Calculated properties

1. a-SiO₂ with 4.1 surface OH sites per nm², band of the Si-O stretch of O bonded to Hf and Si (the higher in wavenumber of 2 such; one mode per cell) at the reacting site before the step O-H* + (O)2Hf(C5H5)(NMe2)* → (O)3Hf(C5H5)* + HNMe2 (earlier: HfCp(NMe2)3 binds at O-H and loses NMe2 as HNMe2, then the grafted group loses NMe2 as HNMe2 to another O-H), computational cell 1.5 nm² in area: PBEsol (remark: one small patch, and a learned potential made the glass) mean length of the stretching bonds 1.619 Å